First-principles data

Task: estimate the r2SCAN+rVV10 result for HgCdBr2 (R-3m).
Answer: electron mass (in the ab plane) 0.31 m_e and electron mass (along c) 0.22 m_e

Q: What does r2SCAN give for Na2LiCuF6 (P2_1/c, monoclinic)?
A: The electron mass (at 4° from a) is 18 m_e and the electron mass (at 4° from the normal to the ab plane) is 25 m_e.

Q: What does r2SCAN+U give for FeTi(PO4)2 (P2_1/m, monoclinic)?
A: The electron mass (along a) is 5.9 m_e and the electron mass (along b) is 10 m_e.

Task: estimate the r2SCAN+rVV10 result for GeB2O5 (P1, triclinic).
Answer: electron mass (at 10° from [110]) 0.48 m_e, electron mass (at 19° from [1−1−1]) 0.63 m_e and electron mass (at 11° from [1−11]) 0.74 m_e